Computed values

Task: estimate the HISS result for oxygen-vacancy–sulfur complex near the interface of an amorphous La₂O₃ film on amorphous SiO₂ (in the amorphous La₂O₃, 0.5 Å away from interface 1) (remark: one site in one model; includes a wider rearrangement of the stack; the same calculation in HSE06 missed its lab check).
Answer: transition level above valence band of amorphous La2O3 (+2/0) 2.15 eV